bare NiSi(010), in the setting Pnma, whose b is the shortest axis, Co atom (bonded to 5 C and Co) of intact adsorbed dicobalt hexacarbonyl tert-butylacetylene, coverage 0.44 per nm² by r2SCAN on r2SCAN+rVV10 geometries (remark: the thin slab distorts; the surface is metastable, as it has a lower form; partly dissociated, with a bond stretched by over 18%; a bond of the surface opens) => ground-state QTAIM charge of Co 0.54 e, final-state Bader charge of Co, including the core-hole charge 0.39 e, Bader electrons gained by the adsorbate upon core-hole creation (overestimates the charge transfer) 0.87